Simulation summary

Compound  System  Functional  Effective number of nearest neighbors of W  Mean bond length around W [Å]  Effective number of nearest neighbors of O  Mean bond length around O [Å]
La/W co-doped tetragonal Hf<sub>0.5</sub>Zr<sub>0.5</sub>O<sub>2</sub> (P42/nmc) with 6.25% La and 3.12% W on the cation sites  fully relaxed, single Zr<sub>15</sub>Hf<sub>14</sub>La<sub>2</sub>WO<sub>64</sub> SQS  r2SCAN+rVV10  4.7  1.864  3.2  2.139